DFT results

crystal	space group	case	method	remark	result
gas-phase dissociative ionization e⁻ + SnMe2Br2 → SnMe2Br + Br⁺ + 2 e⁻	-	-	PBE0-D3(BJ)//ωB97X-D3(BJ)	not checked against measurements	thermochemical threshold energy at 0 K 15.21 eV
gas-phase reaction Nb(NEtMe)5 → Nb(NEtMe)4 + NEtMe	-	-	PBE0-D3(BJ)	not checked against measurements	bond dissociation enthalpy at 298 K 194.0 kJ/mol; reaction entropy at 298 K and 1 bar 250 J/(mol K)
Hf1 O4 Zr1	P-1	Ta_Zr, ordered alloy	r2SCAN with HSE06 band edges	this method missed its lab check on levels	zero phonon line (hole capture at charge 0) 4.52 eV; relaxation energy (hole capture at charge 0) 0.80 eV; mean phonon energy (hole capture at charge 0) 78 meV; lower bound on the Huang Rhys factor (hole capture at charge 0) 10.2; classical barrier to nonradiative capture (hole capture at charge 0) 4.36 eV; emission width at 300 K (hole capture at charge 0) 0.62 eV
lead-doped SiGe (F-43m) with a dopant concentration of 7.3×10²⁰ atoms/cm³ (3.12% of the silicon replaced)	-	ordered alloy, periodic dopants in charge state q = 0, undoped lattice parameters from r2SCAN, w/o SOC	HSE06 on r2SCAN geometries	not checked against measurements	number of free carriers per dopant in the host's bands 0.00; calculated band gap of the undoped host 1.091 eV; calculated gap between the doped cell's filled and empty bands (at the sampled k-points) 1.021 eV
vacancy-compensated Gd-doped HfO₂ (monoclinic, P21/c) with 6.25% Gd on cation sites and 1.56% vacancies on O sites	-	in-plane cell vectors of the polar phase's (111) plane scaled by -2% biaxial strain, own orientation of lowest energy, one special quasi-random Hf₃₀Gd₂O₆₃ cell	r2SCAN+rVV10	the monoclinic phase is strongly distorted	density 10.084 g/cm³; effective polar phonon frequency 294 cm-1
bixbyite In₂O₃	-	Hᵢ–Fᵢ complex, charge +1, spin 1/2, about C1 symmetry, nucleus: F with 3 In at 2.14 to 2.40 Å and 1 O at 2.43 Å, part of the defect, 4.72 Å from the atom with the most spin	r2SCAN on HSE06 geometries	the defect's images may have set the spin's place	net spin on the atom (in its Voronoi cell) 0.023 electrons
beta-Si₃N₄	-	Y_Si, spin magnetic moments of 1 and 0 μB in charge states -2 and -3, respectively, metastable in charge state -2	HISS	one charge is never the lowest (negative U)	mass-weighted displacement ΔQ between the charge states (-2/-3) 4.04 amu^½ Å; largest displacement of an atom between the charge states (-2/-3) 0.56 Å
dried amorphous SiO₂ with 1.4 × 10¹⁴ free OH/cm² and strained, exposed surface Si	-	reaction AsH3 → AsH2* + H* (with the H going to the surface's O, opening one of the surface's Si-O bonds), supercell area 1.45 nm², p_gas = 10 Pa	transition-state theory on r2SCAN+rVV10	this method missed its lab check on sticking probabilities; one patch of a glass that a learned potential made; the slab has a lower form	Arrhenius activation energy of the reaction from the adsorbed state (250 °C) 1.02 eV; log10 of the prefactor of the reaction from the adsorbed state in s⁻¹ (250 °C) 12.4; log10 of the rate constant of the reaction from the adsorbed state in s⁻¹ (250 °C) 2.5; log10 of the reverse rate constant in s⁻¹ (250 °C) -5.0; log10 of the reaction probability per collision (250 °C) -9.9
conversion of adsorbed AlH₃Cl and adsorbed NiCl into adsorbed AlH₂Cl and adsorbed NiHCl on Al/Ni-terminated NiAl(110)	-	-	optB88-vdW//rev-vdW-DF2	this method puts whole depositions too far uphill	reaction energy (each species adsorbed separately) -0.22 eV
midpoint geometry between the AbA-BcB and AbA-CaC stacking orders of R-type bilayer WSe₂	-	P⊥ = 0.5 GPa, sites bottom → top, anions uppercase	rev-vdW-DF2	not checked against measurements; sensitive to the choice of valence shells	energy (enthalpy) relative to AbA BcB stacking 19.77 meV per unit cell; interlayer spacing between the facing atomic planes 3.234 Å
N2 O1 Si2	Cmc2₁	Ti_Si, charge -2, spin 1, about C1 symmetry, nucleus: Si with 1 O at 1.64 Å and 3 N at 1.64 to 1.75 Å, 3.31 Å from the atom with the most spin	DD-PBE0 on HSE06 geometries	this charge is never the stable one; the ground state is unsure; the isotropic part lacks core polarization	isotropic ²⁹Si hyperfine coupling a -22.6 MHz; axial ²⁹Si hyperfine coupling b (A∥ = a + 2b) -0.84 MHz
surface reaction cyclo[CCH(O)CH₂CH₂CCHCH₂CH₂](ads) → cyclo[CCH(O)CH₂CH₂CCHCH₂CH](ads) + H(ads) on Ru(0001)	-	-	harmonic transition-state theory on r2SCAN+rVV10//rev-vdW-DF2	the same calculation in rev-vdW-DF2 missed its lab check on barriers	log10 of the forward rate constant in s⁻¹ (200 °C) 10.4; log10 of the forward rate constant in s⁻¹ (300 °C) 10.9; log10 of the forward rate constant in s⁻¹ (400 °C) 11.3; log10 of the backward rate constant in s⁻¹ (300 °C, per site at unit coverages) 7.2